{"compound": "BaNd2CoS5", "space_group": "I4/mcm", "method": "r2SCAN meta-GGA", "mean force-constant self-term for Ba [N/m]": 47, "mean force-constant self-term for Nd [N/m]": 117, "mean force-constant self-term for Co [N/m]": 151, "mean force-constant self-term for S [N/m]": 103}